Simulation summary

LiSrAs (space group P4/nmm) by PBEsol → lowest optical-branch frequency at the BZ center (negative for an imaginary mode) 90.73 cm⁻¹
Al2GeSe (space group I-42d) by r2SCAN → lowest optical-branch frequency at the BZ center (negative for an imaginary mode) 93.75 cm⁻¹, mean clamped-ion dielectric constant 9.216, n_∞ (orientational average) 3.036
RbCdInF6 (space group P312) by r2SCAN → lowest optical-branch frequency at the BZ center (negative for an imaginary mode) 63.56 cm⁻¹, mean clamped-ion dielectric constant 1.994, n_∞ (orientational average) 1.412, birefringence n_∥ − n_⊥ relative to the optic axis -0.059
ordered Sn0.75Si0.25O2 (space group R-3) by r2SCAN → lowest optical-branch frequency at the BZ center (negative for an imaginary mode) 99.92 cm⁻¹
KCl2 (space group C2/m) by PBEsol → lowest optical-branch frequency at the BZ center (negative for an imaginary mode) 39.02 cm⁻¹
In2Ga6Se7S (space group P3m1), +0.5% (0001) biaxial strain by r2SCAN+D3(BJ) → lowest optical-branch frequency at the BZ center (negative for an imaginary mode) 11.59 cm⁻¹
BiNbO4 (space group I41/a) by PBEsol → lowest optical-branch frequency at the BZ center (negative for an imaginary mode) 70.86 cm⁻¹, mean clamped-ion dielectric constant 6.468, n_∞ (orientational average) 2.543, birefringence n_∥ − n_⊥ relative to the optic axis -0.142
GeIn2Te4 (space group R3m) by r2SCAN+rVV10 → lowest optical-branch frequency at the BZ center (negative for an imaginary mode) 30.77 cm⁻¹
gamma-H4NBr (space group P4/nmm), -0.75% uniaxial strain along [100] by PBEsol+D3 → lowest optical-branch frequency at the BZ center (negative for an imaginary mode) 80.23 cm⁻¹
Be2GeTiP4 (space group I-4) by PBEsol → lowest optical-branch frequency at the BZ center (negative for an imaginary mode) 111.7 cm⁻¹
AlB2-type YB2 (space group P6/mmm) by PBEsol → lowest optical-branch frequency at the BZ center (negative for an imaginary mode) 356.9 cm⁻¹
LaLuAg2Cu2Zn6 (space group Imm2), -1.6% (010) biaxial strain by PBEsol → lowest optical-branch frequency at the BZ center (negative for an imaginary mode) 55.38 cm⁻¹